compound, symmetry, theory, remark, result
Co3Fe2, I4/mmm, r2SCAN meta-GGA, -, second-order elastic constant C11 313 GPa; second-order elastic constant C12 146 GPa; second-order elastic constant C13 145 GPa; second-order elastic constant C33 317 GPa; second-order elastic constant C44 154 GPa; second-order elastic constant C66 153 GPa
Pt2YCa, Pmn2_1, r2SCAN meta-GGA, -, second-order elastic constant C44 31.5 GPa; second-order elastic constant C55 47.0 GPa; second-order elastic constant C66 43.8 GPa
Ag2CuRhO4, P2/m, r2SCAN meta-GGA, -, second-order elastic constant C44 13.0 GPa; second-order elastic constant C55 13.6 GPa; second-order elastic constant C66 63.5 GPa; second-order elastic constant C15 0.6 GPa; second-order elastic constant C25 -1.7 GPa; second-order elastic constant C35 -2.7 GPa
Sc2RhCu, Pmma, r2SCAN meta-GGA, -, second-order elastic constant C11 179 GPa; second-order elastic constant C12 87.6 GPa; second-order elastic constant C13 82.5 GPa; second-order elastic constant C22 177 GPa; second-order elastic constant C23 88.1 GPa; second-order elastic constant C33 187 GPa
VLiCs2S4, Fddd, r2SCAN+rVV10, -, second-order elastic constant C44 5.1 GPa; second-order elastic constant C55 4.3 GPa; second-order elastic constant C66 12.3 GPa
Zn2InSb2, P-3m1, r2SCAN+rVV10, elastically unstable, second-order elastic constant C11 77.3 GPa; second-order elastic constant C12 49.4 GPa; second-order elastic constant C13 32.8 GPa; second-order elastic constant C33 76.3 GPa; second-order elastic constant C44 0.2 GPa; second-order elastic constant C14 -6.7 GPa
VNiO4, Cm, r2SCAN+U, -, second-order elastic constant C11 229 GPa; second-order elastic constant C12 88.3 GPa; second-order elastic constant C13 84.8 GPa; second-order elastic constant C22 229 GPa; second-order elastic constant C23 84.3 GPa; second-order elastic constant C33 257 GPa
SnRh5YP2, P4/mmm, r2SCAN meta-GGA, -, second-order elastic constant C11 307 GPa; second-order elastic constant C12 113 GPa; second-order elastic constant C13 132 GPa; second-order elastic constant C33 287 GPa; second-order elastic constant C44 116 GPa; second-order elastic constant C66 112 GPa
Al3ScLa12, P4/mmm, r2SCAN meta-GGA, -, second-order elastic constant C11 58.0 GPa; second-order elastic constant C12 27.5 GPa; second-order elastic constant C13 25.0 GPa; second-order elastic constant C33 59.1 GPa; second-order elastic constant C44 24.1 GPa; second-order elastic constant C66 26.8 GPa
AlRhCa, Pnma, r2SCAN meta-GGA, -, second-order elastic constant C11 130 GPa; second-order elastic constant C12 54.6 GPa; second-order elastic constant C13 63.2 GPa; second-order elastic constant C22 109 GPa; second-order elastic constant C23 82.7 GPa; second-order elastic constant C33 111 GPa
Ir6MoNb, P-6m2, r2SCAN meta-GGA, -, second-order elastic constant C11 634 GPa; second-order elastic constant C12 200 GPa; second-order elastic constant C13 204 GPa; second-order elastic constant C33 684 GPa; second-order elastic constant C44 177 GPa
MnCu2Sb, P4/mmm, r2SCAN meta-GGA, -, second-order elastic constant C11 149 GPa; second-order elastic constant C12 65.3 GPa; second-order elastic constant C13 73.4 GPa; second-order elastic constant C33 158 GPa; second-order elastic constant C44 36.4 GPa; second-order elastic constant C66 41.0 GPa